Calculated properties

amorphous ternary oxide containing indium and gallium in a mole ratio of 1 to 5, O atom (bonded to 3 Ga; 3.76 Å from the defect) at an O vacancy (charge +2; the missing O was bonded to 3 Ga; nearest metals Ga at 1.8 Å, Ga at 2.3 Å, Ga at 2.4 Å, Ga at 2.5 Å and In at 3.5 Å)
functional: LAK on r2SCAN geometries
remark: such values missed their lab check; a learned potential made the glass
¹⁷O quadrupole coupling C_Q (eQV_zz/h): 4.95 MHz

amorphous In-Ga oxide (In:Ga = 3:1), O atom (bonded to 4 In at 2.02 to 2.24 Å), defect-free, quenched sample 6
functional: LAK on r2SCAN geometries
remark: such values missed their lab check; a learned potential made the glass
¹⁷O quadrupole coupling C_Q (eQV_zz/h): -2.23 MHz

non-crystalline InGaZnO₄, O atom (bonded to 1 In, 1 Ga and 1 Zn; to 2 In, 1 Ga and 1 Zn without the defect; 2.81 Å from the defect) at an O vacancy (charge +2; the missing O was bonded to 3 In; nearest metals In at 2.1 Å, In at 2.2 Å, In at 2.4 Å, Ga at 3.2 Å and In at 3.3 Å)
functional: r²SCAN
remark: such values missed their lab check; a learned potential made the glass; the sign means little, as η is near 1
¹⁷O quadrupole coupling C_Q (eQV_zz/h): -3.63 MHz
quadrupolar asymmetry parameter η_Q: 0.95

non-crystalline In–Ga–Zn oxide with [In]:[Ga]:[Zn] = 3:1:1, O atom (of a hydroxyl; neighbours Ga at 1.99 Å (which has 6 O), In at 2.21 Å (5 O), In at 2.51 Å (6 O); H at 0.982 Å; 0.98 Å from the defect) at interstitial H (charge +1; as a hydroxyl; nearest metals Ga at 2.4 Å, In at 2.6 Å, In at 2.7 Å, Zn at 2.8 Å and In at 3.0 Å)
functional: LAK on r2SCAN geometries
remark: such values missed their lab check; a learned potential made the glass; the sign means little, as η is near 1
¹⁷O quadrupole coupling C_Q (eQV_zz/h): -5.41 MHz
quadrupolar asymmetry parameter η_Q: 0.93

non-crystalline In–Ga–Zn oxide with [In]:[Ga]:[Zn] = 2:1:3, O atom (bonded to 4 Zn; 2.92 Å from the defect) at an O vacancy (charge +2; the missing O was bonded to 1 In, 1 Ga and 2 Zn; nearest metals Zn at 2.1 Å, Zn at 2.3 Å, In at 2.4 Å, Ga at 2.4 Å and Zn at 3.3 Å)
functional: r²SCAN
remark: such values missed their lab check; a learned potential made the glass
¹⁷O quadrupole coupling C_Q (eQV_zz/h): -2.67 MHz
quadrupolar asymmetry parameter η_Q: 0.76

amorphous In-Ga-Zn oxide (In:Ga:Zn = 4:1:1), O atom (bonded to 2 In and 1 Zn; 3.60 Å from the defect) at interstitial H (charge -1; as a hydroxyl; nearest metals In at 2.5 Å, In at 2.5 Å, Zn at 2.5 Å, In at 2.8 Å and In at 3.0 Å)
functional: r²SCAN
remark: such values missed their lab check; a learned potential made the glass; metals trap two of the electrons, and in HSE06 such forms are almost never as stable as charge +1; includes a lasting rearrangement of the glass; the sign means little, as η is near 1
¹⁷O quadrupole coupling C_Q (eQV_zz/h): -5.51 MHz
quadrupolar asymmetry parameter η_Q: 0.97

amorphous ternary oxide containing indium and gallium in a mole ratio of 2 to 1, O atom (bonded to 3 In and 1 Ga at 2.00 to 2.17 Å), pristine, quenched model 5
functional: LAK on r2SCAN geometries
remark: such values missed their lab check; a learned potential made the glass; the sign means little, as η is near 1
¹⁷O quadrupole coupling C_Q (eQV_zz/h): 2.09 MHz

amorphous In-Ga oxide (In:Ga = 1:2), O atom (bonded to 1 In and 2 Ga; 1.83 Å from the defect) at an O vacancy holding two H (charge +2; as one H on metal and a hydroxyl; the missing O was bonded to 3 Ga; nearest metals Ga at 2.0 Å, Ga at 2.1 Å, Ga at 2.3 Å, Ga at 2.8 Å and Ga at 3.1 Å)
functional: LAK on r2SCAN geometries
remark: such values missed their lab check; a learned potential made the glass
¹⁷O quadrupole coupling C_Q (eQV_zz/h): -4.12 MHz

amorphous In-Ga-Zn oxide (In:Ga:Zn = 2:3:1), O atom (bonded to 2 In and 1 Ga; 3.05 Å from the defect) at an O vacancy (charge +2; the missing O was bonded to 3 In; nearest metals In at 2.2 Å, In at 2.4 Å, In at 2.7 Å, Ga at 2.8 Å and Zn at 3.3 Å)
functional: LAK on r2SCAN geometries
remark: such values missed their lab check; a learned potential made the glass
¹⁷O quadrupole coupling C_Q (eQV_zz/h): 5.97 MHz

non-crystalline In–Ga–Zn oxide with [In]:[Ga]:[Zn] = 3:2:1, O atom (bonded to 2 In, 1 Ga and 1 Zn; 2.77 Å from the defect) at an O vacancy with one H 2.0 Å away (charge -1; as H on metal; the missing O was bonded to 3 In and 1 Ga; the metals nearest to the vacant site are Ga at 1.8 Å, In at 1.8 Å, In at 2.2 Å, In at 2.4 Å and Ga at 3.8 Å)
functional: HSE06 on r2SCAN geometries
remark: such values missed their lab check; a learned potential made the glass; it may ionize in a larger cell; metals trap two of the electrons, and in HSE06 such forms are almost never as stable as charge +1
¹⁷O quadrupole coupling C_Q (eQV_zz/h): -2.55 MHz

amorphous ternary oxide containing gallium and zinc in a mole ratio of 5 to 1, O atom (bonded to 2 Ga and 1 Zn at 1.84 to 1.94 Å), pristine, quenched model 5
functional: r2SCAN with semicore states
remark: such values missed their lab check; a learned potential made the glass
¹⁷O quadrupole coupling C_Q (eQV_zz/h): 5.64 MHz

amorphous In-Ga-Zn oxide (In:Ga:Zn = 1:2:1), O atom (bonded to 2 Ga and 1 Zn; 3.09 Å from the defect) at interstitial H (charge -1; as H on metal; nearest metals Zn at 1.6 Å, Ga at 1.9 Å, Ga at 3.0 Å, Ga at 3.1 Å and Ga at 3.2 Å)
functional: LAK on r2SCAN geometries
remark: such values missed their lab check; a learned potential made the glass; usually not the lowest form at this charge; the sign means little, as η is near 1
¹⁷O quadrupole coupling C_Q (eQV_zz/h): -4.67 MHz

amorphous ternary oxide containing indium and zinc in a mole ratio of 1 to 1, O atom (bonded to 4 Zn; 3.35 Å from the defect) at an O vacancy (charge 0; the missing O was bonded to 1 In and 2 Zn; nearest metals Zn at 1.4 Å, Zn at 1.7 Å, In at 1.9 Å, Zn at 3.4 Å and Zn at 3.5 Å)
functional: r²SCAN
remark: such values missed their lab check; a learned potential made the glass
¹⁷O quadrupole coupling C_Q (eQV_zz/h): 2.99 MHz
quadrupolar asymmetry parameter η_Q: 0.80

non-crystalline In₂O₃, O atom (bonded to 3 In; 1.58 Å from the defect) at interstitial H (charge -1; as a hydroxyl; nearest metals In at 2.4 Å, In at 2.5 Å, In at 2.7 Å, In at 2.9 Å and In at 2.9 Å)
functional: LAK on r2SCAN geometries
remark: such values missed their lab check; a learned potential made the glass; it may ionize in a larger cell; metals trap two of the electrons, and in HSE06 such forms are almost never as stable as charge +1; includes a lasting rearrangement of the glass
¹⁷O quadrupole coupling C_Q (eQV_zz/h): 3.52 MHz

amorphous In-Ga-Zn oxide (In:Ga:Zn = 5:1:6), O atom (bonded to 3 In; 2.85 Å from the defect) at an O vacancy holding one H (charge +1; as H on metal; the missing O was bonded to 2 In and 2 Zn; nearest metals Zn at 1.7 Å, In at 2.0 Å, In at 2.6 Å, Zn at 2.8 Å and Zn at 3.0 Å)
functional: HSE06 on r2SCAN geometries
remark: such values missed their lab check; a learned potential made the glass
¹⁷O quadrupole coupling C_Q (eQV_zz/h): 4.90 MHz

amorphous ternary oxide containing indium and zinc in a mole ratio of 5 to 1, O atom (bonded to 3 In and 1 Zn; 3.83 Å from the defect) at interstitial H (charge +1; as a hydroxyl; nearest metals In at 2.6 Å, In at 2.8 Å, In at 2.9 Å, In at 2.9 Å and In at 3.1 Å)
functional: LAK on r2SCAN geometries
remark: such values missed their lab check; a learned potential made the glass
¹⁷O quadrupole coupling C_Q (eQV_zz/h): -1.80 MHz